DFT results

CuRu [P4/mmm] | BLYP (remark: doubtful: it includes the strain energy of another functional's geometry) | mixing energy relative to Cu and Ru in the Fm-3m structure 285.2 meV atom⁻¹